Simulation summary

amorphous InGaZnO4 quenched at 270 K/ps, O atom (bonded to 2 Ga and 1 Zn; 3.56 Å from the defect) at interstitial H (charge -1; as a hydroxyl; nearest metals Ga at 2.4 Å, In at 2.5 Å, Zn at 2.5 Å, In at 2.8 Å and In at 2.8 Å) by LAK on r2SCAN geometries (remark: such values missed their lab check; a learned potential made the glass; metals trap two of the electrons, and in HSE06 such forms are almost never as stable as charge +1; includes a lasting rearrangement of the glass) → electric quadrupole coupling constant C_Q of the O-17 nucleus 5.21 MHz
α-quartz SiO2, Sn substituting for Si complexed with B substituting for Si (SnSi–BSi), charge 0, spin 1/2, about C1 symmetry, nucleus: Si with 4 O at 1.60 to 1.62 Å, 3.44 Å from the atom with the most spin by DD-PBE0 on HSE06 geometries → Voronoi spin population of the atom 0.000 electrons